When SiHS in R-3 is calculated with HSE06 hybrid DFT, the calculated band-gap energy is 4.05 eV. When Nb2Ni2In in Cmmm (no spin) is calculated with r2SCAN meta-GGA, the shear modulus G is 71 GPa and the Young's modulus is 187 GPa. When NaSr₄As₂Te in I4/mcm is calculated with GGA-PBE, the enthalpy of formation is -1.05 eV atom⁻¹. We ran r2SCAN+rVV10 on NpPtSb in F-43m and found that its volume is 24.6 A^3/atom.